Calculations on orthorhombic Cd₃SrO₄ [Cmmm] with HSE yield a volume of 13.9 A^3/atom.

With r²SCAN, we obtain for monoclinic nickel metavanadate (NiV₂O₆) [C2/m] a density of 4.26 g/cm^3, an energy relative to the most stable decomposition products of 19 meV/atom and a cohesion energy of 5.67 eV atom⁻¹.

Calculations on rhombohedral LuTlO₂ [R3̄m] with r²SCAN yield a calculated Kane energy EP of the lowest direct interband transition of 1.42 eV.

Calculations on rhombohedral InAuTi [R3m] with r²SCAN yield a calculated minimum direct band gap of 0.45 eV.